DFT results

Crystal & Space group & Theory & Mean Bader basin volume (Au) [Å³] & Mean Bader basin volume (Zn) [Å³] & Mean Bader basin volume (Sn) [Å³] \\
\hline
Au14ZnSn & P4/mmm & r2SCAN & 18.2 & 11.9 & 16.1 \\